{"compound": "Li3InGe2", "space_group": "I41/amd, tetragonal", "method": "r²SCAN", "mass per unit volume [g cm⁻³]": 4.55, "formation energy with respect to competing phases [meV per atom]": 85, "cohesive energy of the solid [eV atom⁻¹]": 2.75, "DOS at EF [per eV per atom]": 0.25}
{"compound": "KFe4Sb12", "space_group": "Im-3", "method": "r²SCAN", "mass per unit volume [g cm⁻³]": 7.23, "formation energy with respect to competing phases [meV per atom]": 38, "cohesive energy of the solid [eV atom⁻¹]": 2.98, "DOS at EF [per eV per atom]": 0.36}
{"compound": "AgLaF4", "space_group": "I4/mcm, tetragonal", "method": "r²SCAN", "mass per unit volume [g cm⁻³]": 5.59, "formation energy with respect to competing phases [meV per atom]": 51, "cohesive energy of the solid [eV atom⁻¹]": 5.05}
{"compound": "ReNi2Os", "space_group": "Cmcm, orthorhombic", "method": "r²SCAN", "mass per unit volume [g cm⁻³]": 16.56, "formation energy with respect to competing phases [meV per atom]": 108, "cohesive energy of the solid [eV atom⁻¹]": 6.19, "DOS at EF [per eV per atom]": 0.76}
{"compound": "Ca5Mn2AgBi5", "space_group": "C2", "method": "r²SCAN+rVV10", "mass per unit volume [g cm⁻³]": 6.32, "cohesive energy of the solid [eV atom⁻¹]": 3.31}
{"compound": "Gd2Co6Ni11", "space_group": "R-3m, rhombohedral", "method": "PBE", "mass per unit volume [g cm⁻³]": 9.02, "formation energy with respect to competing phases [meV per atom]": 80, "cohesive energy of the solid [eV atom⁻¹]": 4.85, "DOS at EF [per eV per atom]": 1.29}
{"compound": "Na2WTcO6", "space_group": "P21/c, monoclinic", "method": "r²SCAN+rVV10", "mass per unit volume [g cm⁻³]": 6.30, "formation energy with respect to competing phases [meV per atom]": 26, "cohesive energy of the solid [eV atom⁻¹]": 5.58, "DOS at EF [per eV per atom]": 0.11}
{"compound": "KPt2Se3", "space_group": "R-3m, rhombohedral", "method": "r²SCAN+rVV10", "mass per unit volume [g cm⁻³]": 7.41, "formation energy with respect to competing phases [meV per atom]": -35, "cohesive energy of the solid [eV atom⁻¹]": 4.26}
{"compound": "TlBiF4", "space_group": "P4/mmm, tetragonal", "method": "r²SCAN", "mass per unit volume [g cm⁻³]": 7.70, "formation energy with respect to competing phases [meV per atom]": 39, "cohesive energy of the solid [eV atom⁻¹]": 3.67}
{"compound": "K2HfIrO6", "space_group": "Fm-3m, cubic", "method": "r²SCAN", "mass per unit volume [g cm⁻³]": 7.09, "formation energy with respect to competing phases [meV per atom]": -33, "cohesive energy of the solid [eV atom⁻¹]": 5.30}
{"compound": "LuOBr", "space_group": "P4/nmm, tetragonal", "method": "PBE", "mass per unit volume [g cm⁻³]": 6.62, "formation energy with respect to competing phases [meV per atom]": 13, "cohesive energy of the solid [eV atom⁻¹]": 5.71}
{"compound": "Li(NH3)Br", "space_group": "P21/m, monoclinic", "method": "r²SCAN+rVV10", "mass per unit volume [g cm⁻³]": 2.31, "formation energy with respect to competing phases [meV per atom]": 20, "cohesive energy of the solid [eV atom⁻¹]": 3.33}
{"compound": "BaSr2F6", "space_group": "P-3m1, trigonal", "method": "r²SCAN", "mass per unit volume [g cm⁻³]": 4.53, "formation energy with respect to competing phases [meV per atom]": 15, "cohesive energy of the solid [eV atom⁻¹]": 5.42}
{"compound": "Lu2Tl3", "space_group": "Fdd2, orthorhombic", "method": "r²SCAN", "mass per unit volume [g cm⁻³]": 12.46, "formation energy with respect to competing phases [meV per atom]": 15, "cohesive energy of the solid [eV atom⁻¹]": 3.24, "DOS at EF [per eV per atom]": 0.61}
{"compound": "KNaSn2Bi2", "space_group": "P63mc, hexagonal", "method": "r²SCAN", "mass per unit volume [g cm⁻³]": 5.52, "formation energy with respect to competing phases [meV per atom]": 19, "cohesive energy of the solid [eV atom⁻¹]": 2.46, "DOS at EF [per eV per atom]": 0.025}
{"compound": "Hf3Sn2Se8", "space_group": "R-3m, rhombohedral", "method": "r²SCAN+rVV10", "mass per unit volume [g cm⁻³]": 6.33, "formation energy with respect to competing phases [meV per atom]": 45, "cohesive energy of the solid [eV atom⁻¹]": 4.91}
{"compound": "CeNiAs", "space_group": "P-6m2, hexagonal", "method": "r²SCAN", "mass per unit volume [g cm⁻³]": 7.78, "formation energy with respect to competing phases [meV per atom]": 40, "cohesive energy of the solid [eV atom⁻¹]": 4.96, "DOS at EF [per eV per atom]": 0.59}
{"compound": "KFeO2", "space_group": "Cmcm", "method": "r²SCAN+U", "mass per unit volume [g cm⁻³]": 3.55, "formation energy with respect to competing phases [meV per atom]": 9}
{"compound": "CdCN2", "space_group": "R-3m", "method": "PBE", "mass per unit volume [g cm⁻³]": 4.63, "formation energy with respect to competing phases [meV per atom]": 113, "cohesive energy of the solid [eV atom⁻¹]": 4.68}
{"compound": "Ti3Tc2", "space_group": "I4/mmm, tetragonal", "method": "PBEsol", "mass per unit volume [g cm⁻³]": 7.54, "DOS at EF [per eV per atom]": 1.22}
{"compound": "NaNi2P2", "space_group": "I4/mmm, tetragonal", "method": "PBE", "mass per unit volume [g cm⁻³]": 4.81, "cohesive energy of the solid [eV atom⁻¹]": 4.04, "DOS at EF [per eV per atom]": 0.56}
{"compound": "RuPt3", "space_group": "Pm-3m, cubic", "method": "r²SCAN", "mass per unit volume [g cm⁻³]": 18.93, "formation energy with respect to competing phases [meV per atom]": 53, "cohesive energy of the solid [eV atom⁻¹]": 5.80, "DOS at EF [per eV per atom]": 0.96}
{"compound": "Fe6O7", "space_group": "R3, rhombohedral", "method": "r²SCAN+U", "mass per unit volume [g cm⁻³]": 4.80, "formation energy with respect to competing phases [meV per atom]": 78}
{"compound": "Zr2N2S", "space_group": "P-3m1, trigonal", "method": "r²SCAN+rVV10", "mass per unit volume [g cm⁻³]": 5.56, "formation energy with respect to competing phases [meV per atom]": 11, "cohesive energy of the solid [eV atom⁻¹]": 6.95}